crystal, symmetry, system, functional, formation energy with Fermi level at valence band top (charge +1) [eV], formation energy with Fermi level at valence band top (charge 0) [eV], formation energy with Fermi level at valence band top (charge -1) [eV]
CaAl2O(BO3)2, R-3c, "F on O's site, site 6a at 0 0 0.25, in the growth that favours it most", r2SCAN with HSE06 band edges, -3.13, 2.56, 7.50